Calculated properties

## KBa2SbO (P4/mmm, #123)
MACE-MPA-0+D3(BJ) (machine-learned potential) results
single-crystal elastic constant C44: 23.48 GPa
polycrystalline Poisson's ratio ν (Hill average): 0.255
longitudinal sound velocity vl (polycrystalline): 4.022 km/s
polycrystalline shear wave velocity: 2.307 km/s
Debye temperature (elastic): 244.5 K

## InBNAs (R3m)
PET-OMat-S (machine-learned potential) results
single-crystal elastic constant C44: 26.50 GPa
polycrystalline Poisson's ratio ν (Hill average): 0.300
longitudinal sound velocity vl (polycrystalline): 5.483 km/s
polycrystalline shear wave velocity: 2.931 km/s
Debye temperature (elastic): 393.1 K

## LaMnAs (P4/nmm)
r2SCAN+D3(BJ) results
remark: doubtful
single-crystal elastic constant C44: 40.07 GPa
polycrystalline Poisson's ratio ν (Hill average): 0.239
longitudinal sound velocity vl (polycrystalline): 4.412 km/s
polycrystalline shear wave velocity: 2.585 km/s
Debye temperature (elastic): 304.0 K

## Y3RuAl3Sn2 (P-62m, #189)
MACE-MPA-0 (machine-learned potential) results
single-crystal elastic constant C44: 67.99 GPa
polycrystalline Poisson's ratio ν (Hill average): 0.247
longitudinal sound velocity vl (polycrystalline): 4.892 km/s
polycrystalline shear wave velocity: 2.836 km/s
Debye temperature (elastic): 334.2 K

## AgCd2AlTe4 (I-42m, #121)
PET-MAD-S 1.6+D3(BJ) (machine-learned potential) results
single-crystal elastic constant C44: 19.54 GPa
polycrystalline Poisson's ratio ν (Hill average): 0.359
longitudinal sound velocity vl (polycrystalline): 3.331 km/s
polycrystalline shear wave velocity: 1.560 km/s
Debye temperature (elastic): 164.3 K

## Ta2W3Mo2 (R-3m, #166)
PET-MAD-S 1.6 (machine-learned potential) results
single-crystal elastic constant C44: 97.05 GPa
polycrystalline Poisson's ratio ν (Hill average): 0.291
longitudinal sound velocity vl (polycrystalline): 4.534 km/s
polycrystalline shear wave velocity: 2.461 km/s
Debye temperature (elastic): 321.9 K

## Zr4Al (I4/m, #87)
EAM (force field) results
single-crystal elastic constant C44: 39.90 GPa
polycrystalline Poisson's ratio ν (Hill average): 0.384
longitudinal sound velocity vl (polycrystalline): 4.465 km/s
polycrystalline shear wave velocity: 1.935 km/s
Debye temperature (elastic): 230.3 K

## Sr2AuO2Br (R-3m, #166)
MACE-MPA-0 (machine-learned potential) results
single-crystal elastic constant C44: 8.75 GPa
polycrystalline Poisson's ratio ν (Hill average): 0.350
longitudinal sound velocity vl (polycrystalline): 3.324 km/s
polycrystalline shear wave velocity: 1.596 km/s
Debye temperature (elastic): 185.9 K

## BaPdSnSi2 (I4mm, #107)
PET-OMAD-S (machine-learned potential) results
single-crystal elastic constant C44: 41.60 GPa
polycrystalline Poisson's ratio ν (Hill average): 0.296
longitudinal sound velocity vl (polycrystalline): 4.347 km/s
polycrystalline shear wave velocity: 2.341 km/s
Debye temperature (elastic): 278.3 K

## Ta2WB6 (R-3m, #166)
PET-OMat-S (machine-learned potential) results
single-crystal elastic constant C44: 182.2 GPa
polycrystalline Poisson's ratio ν (Hill average): 0.255
longitudinal sound velocity vl (polycrystalline): 6.489 km/s
polycrystalline shear wave velocity: 3.724 km/s
Debye temperature (elastic): 589.5 K

## CoPdGe2Si2 (R-3m)
PET-OMat-S (machine-learned potential) results
single-crystal elastic constant C44: 45.62 GPa
polycrystalline Poisson's ratio ν (Hill average): 0.349
longitudinal sound velocity vl (polycrystalline): 5.126 km/s
polycrystalline shear wave velocity: 2.470 km/s
Debye temperature (elastic): 330.8 K

## Zn3Al2Se6 (R3, #146)
SevenNet-0 (machine-learned potential) results
single-crystal elastic constant C44: 18.11 GPa
polycrystalline Poisson's ratio ν (Hill average): 0.275
longitudinal sound velocity vl (polycrystalline): 3.838 km/s
polycrystalline shear wave velocity: 2.139 km/s
Debye temperature (elastic): 243.4 K